First-principles data

Within r²SCAN+rVV10, HfMoCo2Si2 (Pmn21) is found to have a formation enthalpy of -0.6 eV/atom.
K₈Li₄Ba₃Ni₃As₆S₆ (Pmma, #51) was studied in HSE06, where its theoretical E_g equals 1.2 eV.
Ta2W9Sn (I4/mmm) was studied in r2SCAN, where its formation enthalpy equals 0.0 eV/atom.
KC₂HO₂N₁₀·H₂O (P2₁/c, #14) was studied in r2SCAN, where its formation enthalpy equals -0.1 eV/atom.
Ni₂₃B₆ (Fm3̄m, #225) was studied in r2SCAN, where its net magnetization equals 0.0 μB/atom.
Within r2SCAN, lithium iron nitride (Li₃FeN₂) (Ibam, #72) is found to have a maximum local magnetic moment of 2.97 μB, a net magnetization of 0.00 T and an energetic preference for ferromagnetism over the lowest-lying alternative ordering of -747 meV per magnetic atom.
Within r²SCAN+rVV10, 6H-boron nitride (P6₃mc, #186) is found to have a formation enthalpy of -1.4 eV/atom. Measurements on BN (phase not stated) find a formation enthalpy of -254 kJ/mol (298 K).
Within r²SCAN+rVV10, PtInTe4 (P2/m) is found to have a theoretical density of 8.35 g cm⁻³, a cohesive energy of 3.48 eV/atom and a DOS(E_F) of 0.319 per eV per atom.